RhCl(CO)$_{2}$* → RhCl(CO)* + CO* on Rh(211) precovered with 5.6 Cl atoms/nm², cell cross-section 1.07 nm^2 / harmonic transition-state theory on RPBE//rev-vdW-DF2 (remark: the layer rearranges into a higher form than its reference, and a lower one may exist; may be too fast, as any rise to the separated fragments isn't counted) / log10 of the forward rate constant in s⁻¹ (200 °C) 6.5 / log10 of the forward rate constant in s⁻¹ (300 °C) 7.6 / log10 of the forward rate constant in s⁻¹ (400 °C) 8.3
bond-breaking step HCOOH* → CHOH* + oxygen adatom on molybdenum (321) with a preadsorbed C$_{6}$H$_{6}$ density of 1.2 nm⁻², cell cross-section 1.67 nm^2 / harmonic transition-state theory on r²SCAN+rVV10//rev-vdW-DF2 (remark: the same calculation in rev-vdW-DF2 missed its lab check on clean surfaces' barriers) / log10 of the forward rate constant in s⁻¹ (200 °C) 7.5 / log10 of the forward rate constant in s⁻¹ (300 °C) 8.4 / log10 of the forward rate constant in s⁻¹ (400 °C) 9.1 / log10 of the backward rate constant in s⁻¹ (300 °C, per site at unit coverages) -2.5
the reaction N2H4* → 2 NH2* on Ir(111) precovered with 7.8 F per nm², 1.03 nm² cell / harmonic transition-state theory on RPBE//rev-vdW-DF2 / log10 of the forward rate constant in s⁻¹ (200 °C) 7.0 / log10 of the forward rate constant in s⁻¹ (300 °C) 8.3 / log10 of the forward rate constant in s⁻¹ (400 °C) 9.1 / log10 of the backward rate constant in s⁻¹ (300 °C, per site at unit coverages) 6.6
reaction (CH3)2NNH2* → N(CH3)2* + NH2* on Ru(0001) precovered with 1.3 dmpd per nm², 1.59 nm² cell, dmpd: 2,4-dimethylpentadienyl / harmonic transition-state theory on r²SCAN+rVV10//rev-vdW-DF2 (remark: the same calculation in rev-vdW-DF2 missed its lab check on clean surfaces' barriers; may be too fast, as any rise to the separated fragments isn't counted) / log10 of the forward rate constant in s⁻¹ (200 °C) 9.0 / log10 of the forward rate constant in s⁻¹ (300 °C) 9.7 / log10 of the forward rate constant in s⁻¹ (400 °C) 10.3